Rh2Si2Tb [I4/mmm], (104) face by DFT (r2SCAN) -> surface energy per unit area 1.80 J/m^2
Ag2FeSe4Sn [I-4], (101) face by DFT (r2SCAN) -> surface energy per unit area 0.34 J/m^2
Cu6Pd [R-3m], (10-10) face by DFT (r2SCAN) -> surface energy per unit area 1.66 J/m^2
C2HoKO6 [C2/c], (001) face by DFT (r2SCAN) -> surface energy per unit area 0.43 J/m^2
PdY [Pm-3m], (111) face by DFT (r2SCAN) -> surface energy per unit area 1.23 J/m^2
MnPt7Rh16 [Cm], (10-1) face by DFT (r2SCAN) -> surface energy per unit area 2.47 J/m^2
Ag2MgSe4Si [Pc], (110) face by DFT (r2SCAN) -> surface energy per unit area 0.27 J/m^2
AlHO4Sr3 [I4/mcm], (301) face by DFT (r2SCAN) (remark: may be polar) -> surface energy per unit area 1.08 J/m^2
Mo4Ta3Ti2 [I4/mmm], (107) face by DFT (LDA) -> surface energy per unit area 2.83 J/m^2
ScZr2N2 [Immm], (001) surface by DFT (r2SCAN) -> surface energy per unit area 1.92 J/m^2
K6BeO4 [P63mc], (0001) surface by r2SCAN+rVV10 (remark: may be polar) -> surface energy per unit area 0.66 J/m^2
MgCdSn2P4 [I-4], (102) surface by DFT (r2SCAN) -> surface energy per unit area 0.78 J/m^2
Ni4SiTb [Cmmm], (100) face, no spin by DFT (r2SCAN) -> surface energy per unit area 2.13 J/m^2
Al4Ge2RhSm2 [I4/mmm], (001) face by DFT (r2SCAN) -> surface energy per unit area 0.93 J/m^2
MgNSc2 [P63/mmc], (0001) face by DFT (r2SCAN) -> surface energy per unit area 1.06 J/m^2
Br4PdTl2 [P4/mmm], (101) face by r2SCAN+rVV10 -> surface energy per unit area 0.22 J/m^2